Calculated properties

crystal & symmetry & method & mean atomic volume [Å³/atom] \\
\hline
La2 Sb1 Te3 & P-4m2 & r2SCAN+rVV10 & 31 \\
O1 Sc4 Y1 & Cmcm & r2SCAN & 21 \\
Cu1 H6 Li2 Ni1 & Fm-3m & r2SCAN & 7 \\
F1 Nb2 O5 Sn1 & Pmm2 & r2SCAN & 14 \\